GGA-PBEsol run on Co8In intermetallic (I4/mmm), (0 0 1) surface, 3.6 Å thick finished: surface energy σ = 2.37 J/m^2
PET-MAD-S 1.6 (machine-learned potential) run on ordered PbS0.2Se0.6Te0.2 (I4mm), neutral lead monovacancy (V_Pb) (next to 1 S and 5 Se), 30-atom supercell, elemental reference states finished: ΔEf = 1.71 eV
GGA-PBEsol run on CsCl-type PdIn, arsenic on the indium site (As_In), substitution level 1/16 (remark: doubtful) finished: energy of substitution = 0.65 eV
GGA-PBEsol run on AgBS2 (I-42d) finished: formation energy from the elements = -0.29 eV per atom